Computed values

MnFeS2 in P-4m2, tetragonal, for T = 600 K | r2SCAN+rVV10 | frequency ω at which the normalized cumulative κL reaches 50% 56 cm^-1 | frequency ω at which the normalized cumulative κL reaches 90% 140 cm^-1